DFT results

monoclinic TiWMoHfO$_{8}$ (space group #6) was studied in AM05, where its total magnetic moment per atom equals 0.12 Bohr magnetons per atom. orthorhombic CrZr$_{2}$Hf (space group #47) (-3% (010) biaxial strain) was studied in DFT (PBEsol), where its total magnetic moment per atom equals 0.47 Bohr magnetons per atom.